Computed values

compound; case; theory; remark; initial-state contribution to the O 1s binding energy shift from the average over O atoms in the defect-free film [eV]; ΔEB(O 1s, initial state) with respect to the same site in the defect-free cell [eV]
amorphous InGaZnO4 of low density (5.24 g/cm³); "O atom (bonded to 2 In and 1 Ga; 2.74 Å from the defect) at an O vacancy (charge +2; the missing O was bonded to 2 In and 1 Ga; nearest metals In at 2.4 Å, Ga at 2.5 Å, In at 2.6 Å, Ga at 3.2 Å and In at 3.4 Å)"; r2SCAN; "not checked against measurements; a learned potential made the glass; without the cell's charged background, about 0.2 eV higher per unit of positive charge; with the core hole its sign may differ"; 0.29; 0.51